Calculated properties

formula & space group & case & functional & remark & result \\
\hline
one H atom captured in an O vacancy in a-GaSnZnO_x (Ga:Sn:Zn = 1:2:4) & - & - & HISS & a learned potential made the glass; not checked against measurements; some of its traps are shallow in r2SCAN, and may ionise in a larger cell; at some sites another trap is over 1 eV lower & standard deviation over sites of the transition level (+1/-1) 0.29 eV; standard deviation over sites of the transition level (+1/-1, after any downhill hop at each charge) 0.33 eV \\
(101) surface of α-cristobalite SiO$_2$ with a single-silanol density of 4.9 nm⁻² & - & etch step (*NH)Si(CH3)3 + HF(g) → *NH2 + SiF(CH3)3(g) (HF breaking the last Si-N back bond), simulation cell of 1.63 nm² & r2SCAN+rVV10 & the saddle covers only a later part of the step & Si-F distance at the transition state (a bond that the reaction forms) 1.77 Å; N-H distance at the transition state (a bond that the reaction forms) 1.02 Å; F-H distance at the transition state (a bond that the reaction breaks) 2.40 Å; Si-N distance at the transition state (a bond that the reaction breaks) 2.25 Å \\
Cu(100) (clean surface) & - & Cl atom (bonded to Hf, and to Cu of the surface; one of 4 alike) of intact adsorbed HfCl4, at a coverage of 0.99/nm² & r2SCAN on r2SCAN+rVV10 geometries & - & Bader charge of Cl (ground state) -0.64 e; Bader charge of Cl (with the core hole, counting its charge) -0.03 e; adsorbate's gain of Bader electrons with the core hole (which overstates the charge transfer) 0.60 \\
*MoO$_2$I$_2$ → *MoO$_2$I + *I on Mo(321) predosed with hydrogen to 10.8 atoms nm⁻² & - & in-plane cell area 1.11 nm² & harmonic transition-state theory on r2SCAN+rVV10//rev-vdW-DF2 & the same calculation in rev-vdW-DF2 missed its lab check on clean surfaces' barriers; the layer rearranges into a higher form than its reference, and a lower one may exist; may be too fast, as any rise to the separated fragments isn't counted & log10 of the reaction probability per collision from the gas (300 °C, if the layer doesn't block it) 0.0 \\
bare β-Si$_3$N$_4$ (0001) surface & - & C atom (bonded to F and 2 C, and to N of the surface) of intact adsorbed hexafluorobutadiene, at a coverage of 0.67/nm² & HSE06 ΔSCF on r2SCAN+rVV10 geometries & not checked against measurements; the surface is metastable, as it has a lower form; at best metastable, as a reacted form is lower & core-level C 1s binding-energy shift (relative to C bonded to 2 C and F in gaseous C4F6) 0.75 eV \\
otherwise clean AlN(10$\bar{1}$0) surface & - & reaction Zn(C2H5)2(g) + NH2* → NH(ZnC2H5)* + C2H6(g) (exchange with a surface group; the two bonds swap partners) at a surface Al atom, adsorbate on an adjacent N: H, cell area: 1.23 nm² & RPBE//r2SCAN+rVV10 & not checked against measurements & reaction energy (from the separated reactants to the separated products) -0.87 eV; reaction energy (from the separated reactants to the adsorbed products, before desorption) -0.68 eV; desorption energy of the gaseous product -0.19 eV \\
hexagonal tantalum nitride (TaN) & P$\bar{6}$2m, No. 189 & vacancy-assisted manganese migration, substituting for Ta, as a complex with a vacant Ta site & r2SCAN & - & Bader charge of Mn (in the lowest state) 0.95 e; magnetic moment of Mn (in the lowest state) 3.52 μB; relaxation volume (in the lowest state) -5.0 Å³; shortest Mn-N distance (in the lowest state) 2.02 Å \\
m-ZrO$_2$ & - & defect pair of tantalum incorporated on the zirconium sublattice and yttrium incorporated on the zirconium sublattice, charge state 0 & r2SCAN & - & Bader charge of O (one atom 3.0 Å from the defect's centre, the lower in value of 2 sorts there) -1.37 e; Bader charge of O (one atom 3.0 Å from the defect's centre, the higher in value of 2 sorts there) -1.28 e; Bader charge of O (one atom 3.4 Å from the defect's centre) -1.37 e; Bader charge of O (mean over 2 atoms 3.8 Å from the defect's centre) -1.35 e; Bader charge of O (one atom 4.0 Å from the defect's centre) -1.33 e; Bader charge of O (one atom 4.2 Å from the defect's centre) -1.36 e \\
monoclinic HfO2 & P21/c & Cr on Hf's site, charge -1, 3 unpaired electrons & r2SCAN & - & on-site force constant of Cr (softest direction) 15.5 eV/Å²; on-site force constant of Cr (intermediate direction) 16.6 eV/Å²; on-site force constant of Cr (stiffest direction) 22.3 eV/Å² \\
nitrogen vacancy with an added hydrogen atom near the interface of SiO$_2$ deposited on the polar faces of GaN & - & d = 1.3 Å into GaN, interface 1: Ga-polar GaN(0001)/SiO$_2$ & HSE06 & one site in one model; its depth differs with its charge & net spin moment (charge state 0) 0.00 μB; length of the H atom's shortest bond, to Ga (charge state 0) 1.528 Å; intrinsic atomic orbital (IAO) charge of the H atom (charge state 0) -0.06 e \\
bulk solid phase of SrF$_2$ & Fm-3m & etch reaction SrF2(s) + HNMe2(g) → SrF(NMe2)(g) + HF(g) & HSE06-D3(BJ)//r2SCAN+rVV10 & only r2SCAN+rVV10 has a lab check's verdict & overall reaction energy per atom removed 6.21 eV \\
bare Nb(110) & - & ordered monolayer of the thiol C12H26S (R-SH → RS* + ½ H2, R = dodecyl), 3.72 molecules per nm², 2 per cell & rev-vdW-DF2 & not checked against measurements & reaction energy per molecule (from the uncoated surface and the gas, negative if favourable) -3.67 eV; reaction energy per area (from the uncoated surface and the gas, negative if favourable) -13.7 eV/nm²; work function of the uncoated surface 4.69 eV \\
carbon-doped oxide (SiCOH) with one CH3 for every three Si (amorphous Si$_{30}$C$_{10}$O$_{55}$H$_{30}$ model) & - & reaction Si-O + CH3OH → Si-OCH3 + H-O of one molecule with one Si-O bond, single 1.63 Å bond picked for low TS energy, attacked Si 4-fold coordinated by O, leaving O 2-fold coordinated by Si, bond angle at that O 126° & r2SCAN+rVV10 & the glass is a bond-switching model & zero-point correction to the energy of the molecule beside the bond before it reacts (relative to the free gas and the empty glass) 0.04 eV; zero-point correction to the transition-state energy (relative to the free gas and the empty glass) -0.05 eV; zero-point correction to the reaction energy (from the free gas and the empty glass) 0.06 eV \\
the reaction N2H4* → NH2NH* + H* on Ir(211) precovered with 1.8 CH2CHCH2 per nm² & - & 1.09 nm² cell & optB88-vdW//rev-vdW-DF2 & not checked against measurements & reaction energy (each species adsorbed separately) -0.71 eV \\
ZrF$_4$(100) in the β phase & - & reaction Zr(tfac)2* + F* + Htfac(g) → Zr(tfac)3* + HF(g) (tfac = trifluoroacetylacetonate) at a top Zr atom (originally bonded to 6 F), surface area of 1.54 nm² per cell & r2SCAN+rVV10 & not checked against measurements; a state may be metastable; crowded by its periodic images & reaction energy of the ligand's uptake 0.02 eV \\
diffusion of the pair of substitutional S and a vacancy on Si sites along the (011) twin boundary in MnP-type NiSi & - & - & PBEsol & not checked against measurements & migration barrier (along [100]) 1.38 eV; migration barrier (along [01-1]) 1.38 eV; migration barrier in the easiest direction minus the bulk's -0.18 eV; migration barrier in the easiest direction minus the bulk's, plus the segregation energy -0.48 eV \\
non-crystalline Nb$_2$O$_5$ & - & one H2O molecule & r2SCAN on r2SCAN+rVV10 geometries & not checked against measurements; a learned potential made the glass; for the intact gas, which may also react with the glass; in some cells one of the path's saddles is unconfirmed, so the barrier may be too low, or a lower path may be missing, or what the saddle joins is unconfirmed, or the barrier is only a lower bound for its path, or the energy may include a settling of the glass & barrier to permeation (highest point of the easiest path through the glass, relative to the free gas, median over 5 cells) 0.33 eV \\
amorphous indium-zinc oxide (5:1 In:Zn) & - & In atom (bonded to 5 O and 1 H; to 6 O without the defect; 2.27 Å from the defect) at interstitial H (charge -1; as H on metal; nearest metals In at 1.8 Å, In at 2.3 Å, In at 2.4 Å, In at 3.6 Å and In at 3.7 Å) & LAK on r2SCAN geometries & such values missed their lab check, which had only other elements; a learned potential made the glass; usually not the lowest form at this charge; includes a lasting rearrangement of the glass; the sign means little, as η is near 1 & quadrupole coupling C_Q of ¹¹⁵In -153 MHz \\
H-passivated Si(100)-2×1 surface made up of H–Si–Si–H dimers & - & band of the skeletal bend at C bonded to three C and N (mixed with the rock of CH3 bonded to C; skeletal bend at Mo bonded to three N and Si; the higher in wavenumber of 2 such; one mode per cell) at the reacting site after the step Si-H* + Mo(NtBu)2(NMe2)2 → Si-Mo(NtBu)2(NMe2)* + HNMe2, in-plane cell area of 1.2 nm² & PBEsol & the product may have lower forms & harmonic wavenumber 448 cm-1 \\
wurtzite GaN & - & defect pair of phosphorus incorporated on the nitrogen sublattice and a nitrogen vacancy, charge -1, Cs symmetry, local vibrational mode: the 3rd highest of 3, in a phonon gap & RPBE at r2SCAN's lattice & its lab check passed, but had no case like this & harmonic wavenumber 432 cm-1 \\
amorphous indium-zinc oxide (1:5 In:Zn) & - & O atom (bonded to 2 In and 2 Zn; 3.69 Å from the defect) at an O vacancy (charge 0; the missing O was bonded to 4 Zn; nearest metals Zn at 1.7 Å, Zn at 1.7 Å, Zn at 1.8 Å, Zn at 2.4 Å and Zn at 3.2 Å) & r2SCAN & such values missed their lab check; a learned potential made the glass & quadrupole coupling C_Q of ¹⁷O 2.71 MHz; field-gradient asymmetry η 0.15 \\
a-InGaZnO$_4$ with 6.9 surface OH sites per nm² & - & band of the rock of SiH2 bonded to N and O (one mode per cell) at the reacting site before the step O-H* + O-SiH2(NEt2)* → (O)2SiH2* + HNEt2 (earlier: SiH2(NEt2)2 binds at O-H and loses NEt2 as HNEt2), in-plane cell area of 1.2 nm² & PBEsol & not checked against measurements; one small patch, and a learned potential made the glass; rough, from few k-points & infrared intensity (per cell, summed over both in-plane directions) 19 km/mol \\
polar o-phase (Pca21) Hf$_{0.5}$Zr$_{0.5}$O$_2$(001) with RuAl(110) top and bottom contacts shorted together & - & 8 cation planes thick, ordered alloy, CsCl-type RuAl strained to fit the film, abrupt single-domain model, polarization counted from cubic fluorite, with 1 O removed for each outermost cation at its top interface, polarized away from the top interface & TASK on r2SCAN+rVV10 geometries & not checked against measurements & shift of the top interface's electron barrier from the stoichiometric interface's -0.14 eV \\
wurtzite BeO & P63mc & vacancy of Be next to interstitial H, charge 0, C1 symmetry & HSE06 at r2SCAN's lattice & - & bond length H-O (at the defect) 0.987 Å; distance H···O (to the nearest acceptor that the defect's H faces) 2.018 Å \\